Computed values

We ran r²SCAN on Mg8RuSn2 (Immm, #71) and found that its reflectance at a wavelength of 450 nm is 63 %, its reflectance at a wavelength of 550 nm is 63 %, its reflectance at a wavelength of 633 nm is 58 % and its reflectance at a wavelength of 650 nm is 57 %. We ran r²SCAN on Ni3Cu2 (R-3m, #166) and found that its reflectance at a wavelength of 450 nm is 65 %, its reflectance at a wavelength of 550 nm is 67 %, its reflectance at a wavelength of 633 nm is 70 % and its reflectance at a wavelength of 650 nm is 71 %. When Ta6MnSn2 (P-62m) is calculated with r²SCAN, the reflectance at a wavelength of 450 nm is 51 %, the reflectance at a wavelength of 550 nm is 53 %, the reflectance at a wavelength of 633 nm is 54 % and the reflectance at a wavelength of 650 nm is 54 %. We ran r²SCAN on Sc3NiPd2 (P-3m1, #164) and found that its reflectance at a wavelength of 450 nm is 29 %, its reflectance at a wavelength of 550 nm is 41 %, its reflectance at a wavelength of 633 nm is 51 % and its reflectance at a wavelength of 650 nm is 53 %.